A (11-20) thin film of sodium yttrium fluoride (parent-cubic {110} orientation, with a thickness of about 8 Å) was studied in PBEsol, where its ionization energy equals 7.38 eV.

the (11-20) Cd2MgS3 surface in #156 (6.1 Å slab) was studied in TPSS, where its ionization energy equals 5.99 eV.

Within r2SCAN, a sheet of WSSe (remark: doubtful) is found to have an ionization energy of 5.25 eV.

the (110) zinc-blende ZnO surface (9.8 Å slab) was studied in PBE, where its ionization energy equals 5.99 eV. In experiments on ZnO (P63mc), the ionisation energy is 7.92 eV.